Within PBEsol (partly with r²SCAN force constants) + T-matrix, a vacancy on In's site in ZB indium(III) phosphide (q = -3) (remark: not checked against measurements; the defect's scattering is probably a little low; a charged defect's resonance can depend on the cell's size; the change in the bonds probably reaches beyond the atoms calculated; from a small supercell, whose images affect the defect strongly; a lower structure may have been missed; this charge state may not be the stable one) is found to have a first (lowest) phonon-scattering resonance frequency, from phase shifts, whether sharp or broad of 2.8 THz. Within BEEF-vdW on rev-vdW-DF2 geometries, an ordered monolayer of the amine C4H11N (R-NH2 → RNH2*, R = butyl) on bare WC(0001), ending in W (2-molecule cell, 3.9 molecules/nm²) (remark: this kind of calculation missed its lab check; such changes were mostly too negative) is found to have a work function difference (coated minus uncoated) of -2.50 eV. Within rev-vdW-DF2, the band of the bend of NH bonded to Ru and Si (mixed with the bend of CH bonded to two C and Ru; the higher in wavenumber of 2 such; one mode per cell) at the reacting site after the step N-H* + RuCp2 → N-Ru(C5H5)* + CpH on β-Si3N4(0001) with 6.0 NH2 and 6.0 NH per nm² (1.5 nm² cell) (remark: not checked against measurements; the product may have lower forms) is found to have an IR band intensity per simulation cell (electric field along the surface normal) of 36 km/mol. Within r²SCAN on HSE06 geometries, the (Ti_Ga–Zn_Ga) defect complex in monoclinic gallia (charge +1, spin 1/2, on the Ga site with 4 O at a mean 1.84 Å and the Ga site with 6 O at a mean 2.00 Å, about C1 symmetry, nucleus: Ga with 6 O at 1.93 to 2.07 Å, 2.04 Å from the atom with the most spin) (remark: the sign means little, as η is near 1) is found to have a ⁶⁹Ga quadrupole coupling constant of 10.1 MHz. Within r²SCAN+rVV10, a gain peak (mostly the C-H stretch of CH3 bonded to N; the lower in wavenumber of 2 such) in the infrared difference spectrum (after less before, reacting groups only, field normal to the surface, 20 cm-1 line width) of the step SiMe3(NMe2) → SiMe3* + NMe2* on W(110), with half a layer of O in threefold hollows (2×1) (1.1 nm² cell) (remark: such values missed their lab check in r2SCAN+rVV10; the product may have lower forms) is found to have a harmonic frequency of 2785 1/cm. The point defect Sn_S in cubic zinc(II) sulfide was studied in DD-RSH-CAM, where its (4+/3+) transition level above the valence band equals 1.02 eV, its (4+/3+) transition level below the conduction band equals 3.08 eV, its (3+/1+) transition level above the valence band equals 1.12 eV, its (3+/1+) transition level below the conduction band equals 2.98 eV, its (1+/0) donor level above the valence band equals 2.15 eV and its (1+/0) donor level below the conduction band equals 1.94 eV. interstitial O near the interface of amorphous HfO2 on amorphous Al2O3 (5.5 Å into the amorphous Al2O3 from interface 1, bonded to 1 Al + 1 O at charge +1, bonded to 3 Al at charge -2) was studied in HISS (remark: one site in one model; not converged with the cell's size; the same calculation in HSE06 missed its lab check), where its ε(0/-2) − E_VBM, a-HfO2 equals 2.22 eV. the reaction SiH4* + F* → SiH3* + HF* on Si-terminated IrSi(011) (axes b < a < c) precovered with 5.1 F per nm² (A = 1.57 nm²) was studied in optB88-vdW//rev-vdW-DF2 (remark: the same calculation in rev-vdW-DF2 missed its lab check on clean surfaces' barriers; an adsorbed state may be short-lived; it may split as it lands; the surface itself rearranges; the layer rearranges into a higher form than its reference, and a lower one may exist; the barrier may be too high, as the path starts above the reactants' lowest state; DFT didn't follow the whole path), where its E_a relative to separately adsorbed reactants equals 1.27 eV. Within LDA, a 5-layer stack of InSe in AbbA BccB AbbA BccB CaaC stacking (stacking written from the bottom layer up, anion sites capitalized) (remark: not checked against measurements) is found to have a lattice const. (fixed to the 1L value) of 3.951 Å, an out-of-plane potential difference (top minus bottom, in vacuum) of -21.9 mV and a P_2D (out of plane, positive upward) of -0.194 pC/m. A C atom (in C8H19HfN2; bonded to H, N, C and Hf) of the adsorbed product of the step O-Hf(NEt2)3* → O-Hf(NEt2)(NEtCHMe)* + HNEt2 (earlier: Hf(NEt2)4 binds at O-H and loses NEt2 as HNEt2) on OH-terminated α-cristobalite SiO2(101) bearing 4.9 single Si–OH groups per square nanometer (coverage 0.61 × 10¹⁴ cm⁻²) was studied in HSE06 ΔSCF on r²SCAN+rVV10 geometries (remark: not checked against measurements; the product may have lower forms), where its core-level C 1s binding-energy shift (relative to C bonded to 2 H, N and C in gaseous Hf(NEt2)4, a mean over 8 such atoms) equals -1.87 eV. a reorganized amorphous Ta2O5 surface with OH termination after HCl adsorption to a coverage of 6.3 nm⁻² (cell area 1.27 nm²) was studied in r²SCAN+rVV10 (remark: a rebuilt layer, which a real surface needn't reach; from a provisional projection; one patch of a glass that a learned potential made; the starting surface has a lower form), where its mean ICOHP of the intact O–Ta back bonds before modification, for surface O bonded to 1 H of the added atoms equals -6.81 eV and its final-state average ICOHP of the unbroken back bonds to Ta of surface O atoms having 1 added H neighbours equals -4.37 eV. monoclinic (P21/c) Hf0.5Zr0.5O2 with Al on 3.12% of the cation sites and H on 1.56% of the anion sites (stress-free, one quasi-random Zr16Hf15AlO63H cell) was studied in r²SCAN+rVV10 (remark: not checked against measurements), where its B_H equals 185 GPa and its VRH shear modulus equals 93 GPa. Within HSE06, boron replacing silicon next to vanadium replacing silicon in 4H-silicon carbide (4H polytype, charge -1, spin 1/2, on the hexagonal site of Si and the quasi-cubic site of Si, about C1 symmetry, nucleus: Si with 4 C at 1.87 to 1.90 Å, 3.2 Å from the atom with the most spin) (remark: the isotropic part lacks core polarization) is found to have an eigenvalue of A(²⁹Si) closest to zero of -24.0 MHz, a ²⁹Si A-tensor principal component of second-largest magnitude of -24.2 MHz and a largest-magnitude principal value of the ²⁹Si hyperfine tensor of -29.4 MHz. Within r²SCAN molecular dynamics, one impact of a neutral 15 eV Ar atom on clean Ge(100) (p(2×2), buckled dimers) (polar angle 0°, aim offset 0.1 Å from the middle of the largest open gap between the top atoms, incoming line 1.88 Å from Ge (1.6 Å below top) and 0.26 Å from Ge (3.0 Å below top), 0 K substrate, at the moment the projectile feels the largest force) (remark: one trajectory, not a mean) is found to have a projectile force F_proj of 17.4 eV/Å, a projectile–nearest Ge distance of 1.81 Å, a vertical distance of the projectile below the host's top atom (negative above it) of 1.30 Å and an instantaneous projectile kinetic energy of 1.60 eV. Si on Al's site next to Ti on Al's site in wurtzite AlN [P63mc] (charge -1, spin 3/2, about C1 symmetry, nucleus: Al with 4 N at 1.85 to 1.91 Å, 5.24 Å from the atom with the most spin) was studied in DD-PBE0 on HSE06 geometries, where its quadrupole coupling constant C_Q(²⁷Al) equals -3.36 MHz and its Voronoi spin population of the atom equals 0.017 electrons. Within G0W0@ωB97X-D3(BJ)//ωB97X-D3(BJ), gaseous Ru(CO)3(tBu-dad) (name: tricarbonyl(1,4-di-tert-butyl-1,4-diazabutadiene)ruthenium) (remark: not checked against measurements) is found to have a binding energy of the occupied level numbered 1 from the HOMO, degenerate sets counted once of 6.2 eV, a binding energy of the occupied level numbered 2 from the HOMO, degenerate sets counted once of 8.3 eV, a binding energy of the occupied level numbered 3 from the HOMO, degenerate sets counted once of 8.8 eV, a binding energy of the occupied level numbered 4 from the HOMO, degenerate sets counted once of 9.1 eV, a binding energy of the occupied level numbered 5 from the HOMO, degenerate sets counted once of 9.9 eV and a binding energy of the occupied level numbered 6 from the HOMO, degenerate sets counted once of 11.1 eV.